DFT results

Formula & Symmetry & Theory & Mean atomic volume [A^3/atom] \\
\hline
TiAgZn$_2$ & Fm$\bar{3}$m & MACE-MPA-0 (machine-learned potential) & 15.6 \\